{"formula": "Si (silicon)", "case": "substitutional Br atom (Br(Si))", "xc": "DFT-HSE06", "lowest stable charge [e]": 0.00}
{"formula": "2H-tungsten diselenide", "case": "substitutional Au impurity at the W site (Au(W))", "xc": "DFT-HSE06", "remark": "a charge may not be stable", "lowest stable charge [e]": -2}
{"formula": "sinoite (disilicon dinitride oxide)", "case": "interstitial Ta (Ta(i))", "xc": "DFT-HSE06", "remark": "a lower state may be missing; this method missed its lab check", "lowest stable charge [e]": -3}
{"formula": "cubic diamond (carbon)", "case": "substitutional Pd atom (Pd(C))", "xc": "DD-RSH-CAM", "remark": "a charge may not be stable", "lowest stable charge [e]": -2}
{"formula": "4H-silicon carbide", "case": "substitutional Pt impurity at the C site (Pt(C)), lattice site of multiplicity 2 and Wyckoff letter a, bonded to 4 Si, bond lengths averaging 1.89 Å", "xc": "DD-RSH-CAM", "remark": "a charge may not be stable", "lowest stable charge [e]": -1}
{"formula": "3R-molybdenum disulphide", "case": "substitutional Al impurity at the Mo site (Al(Mo))", "xc": "r²SCAN+rVV10 with HSE06 band edges", "remark": "a charge may not be stable; this method missed its lab check", "lowest stable charge [e]": -3}
{"formula": "cubic yttria", "case": "substitutional Au impurity at the Y site (Au(Y)), Wyckoff 24d, CN = 6 (O), d_avg = 2.28 Å", "xc": "DFT-HSE06", "remark": "a further charge may be stable", "lowest stable charge [e]": -2}
{"formula": "ferroelectric orthorhombic zirconium dioxide", "case": "substitutional C impurity at the Zr site (C(Zr))", "xc": "DFT-HSE06", "remark": "a further charge may be stable", "lowest stable charge [e]": -2}
{"formula": "ordered Hf0.5Zr0.5O2", "sg": "Cmmm, #65", "case": "interstitial B (B(i))", "xc": "DD-RSH-CAM", "remark": "a lower state may be missing; the carriers may be the host's own; a charge may not be stable; this method missed its lab check", "lowest stable charge [e]": -5}
{"formula": "ordered Sc0.125Al0.875N", "sg": "Cm, #8", "case": "substitutional Co impurity at the Al site (Co(Al)), ordered alloy, Wyckoff position 2a, coordinated by 4 N at an average distance of 1.91 Å", "xc": "DD-RSH-CAM", "remark": "this method missed its lab check", "lowest stable charge [e]": -1}
{"formula": "YAG (yttrium aluminum garnet)", "case": "substitutional Ta impurity at the Al site (Ta(Al)), lattice site of multiplicity 16 and Wyckoff letter a, bonded to 6 O, bond lengths averaging 1.92 Å", "xc": "DFT-HSE06", "remark": "a charge may not be stable; the carriers may be the host's own", "lowest stable charge [e]": -2}
{"formula": "zinc-blende Ge0.5Si0.5", "sg": "F-43m, #216", "case": "substitutional Sr impurity at the Ge site (Sr(Ge))", "xc": "DFT-HSE06", "remark": "a further charge may be stable; a charge may not be stable", "lowest stable charge [e]": -2}
{"formula": "yttrium aluminum nitride YAl3N4", "sg": "Cm, #8", "case": "substitutional Ni impurity at the Al site (Ni(Al)), ordered alloy, Wyckoff position 2a, coordinated by 4 N at an average distance of 1.96 Å", "xc": "DFT-HSE06", "remark": "this method missed its lab check", "lowest stable charge [e]": -2}
{"formula": "2H-molybdenum diselenide", "case": "substitutional Ru impurity at the Mo site (Ru(Mo))", "xc": "r²SCAN+rVV10 with HSE06 band edges", "lowest stable charge [e]": -1}
{"formula": "ferroelectric LN", "case": "interstitial Mg (Mg(i))", "xc": "DFT-HSE06", "remark": "a lower state may be missing; a further charge may be stable; this method missed its lab check", "lowest stable charge [e]": 0.00}
{"formula": "zinc-blende InSb", "sg": "F-43m", "case": "interstitial Zn", "xc": "DFT-HSE06", "remark": "a lower state may be missing; a further charge may be stable; this method missed its lab check", "lowest stable charge [e]": 0.00}